* Mg3CdO4 (space group Pmm2): r2SCAN+D3(BJ) calculated minimum direct band gap 2.692 eV
* rutile GeO2 (space group P42/mnm), -2% uniaxial strain along [110]: B3LYP calculated minimum direct band gap 4.098 eV; vs expt.: unstrained GeO2 (rutile, P42/mnm): optical gap = 5.35 eV (direct-allowed transition)
* SiGe (space group P-4m2): HSE12s calculated minimum direct band gap 1.063 eV
* HgCd3Se3Te (space group P3m1): HSE06 hybrid DFT calculated minimum direct band gap 0.472 eV